Calculated properties

DFT (PBE) gives CsCl-type GaRu a calculated band gap Eg of 0.00 eV.
SCAN gives ordered Ga₀.₅Al₀.₅P₀.₇₅As₀.₂₅ [Amm2] a calculated band gap Eg of 1.67 eV.
rSCAN gives ordered LiTa₀.₅Nb₀.₅S₃ [R3] (+2% biaxial strain in (0001), no Poisson relaxation) a calculated band gap Eg of 1.13 eV.
DFT (PBE) predicts that YFeNi4Se8 [F-43m] has a calculated band gap Eg of 0.00 eV.
HSE06@PBE predicts that AlInS₃ [P6₃/mmc] ([112̄0] axis strained uniaxially by +1%) has a calculated band gap Eg of 2.14 eV.
r2SCAN+rVV10 predicts that ordered Ba₀.₅Ca₀.₅TiO₃ [Pmm2] has a calculated band gap Eg of 2.47 eV.
revPBE gives AuBi [P4/mmm] a calculated band gap Eg of 0.00 eV.
In experiments on Si0.5Ge0.5 (alloy, amorphous), the optical gap is 1.43 eV (film, hydrogenated a-Si,Ge:H, about 50 at.% Ge, magnetron sputtered, Tauc plot). GW (G0W0@PBE) gives ordered Si₀.₅Ge₀.₅ [Pmma] ((100) in-plane biaxial strain of -2.4%) a calculated band gap Eg of 0.57 eV.
DFT-LDA predicts that AsBiGa₁₂P₆Sb₄ [Cm] has a calculated band gap Eg of 0.00 eV.
HSE06 hybrid DFT predicts that a 2D sheet of S₄Se₂W₃ has a calculated band gap Eg of 2.21 eV.
DFT (PBEsol) gives AuSb₂Sn₂ [C222] ([100] axis strained uniaxially by -2.25%) a calculated band gap Eg of 0.00 eV.
DFT-LDA predicts that PbSeTeZn [P3m1] has a calculated band gap Eg of 0.29 eV.
HSE06 hybrid DFT predicts that ordered InP₀.₅As₀.₅ [P4̄m2] has a calculated band gap Eg of 0.66 eV.
DFT (PBEsol) predicts that C₅Ge₃Pb₂ [C2] has a calculated band gap Eg of 1.26 eV.
DFT (PBEsol) predicts that a 2D sheet of GaSe (in-plane εxx = εyy = +2.4%) has a calculated band gap Eg of 1.56 eV.
GW (G0W0@PBE) predicts that O₂Sc₂Se [I4/mmm] (at p = 9 GPa) has a calculated band gap Eg of 2.67 eV.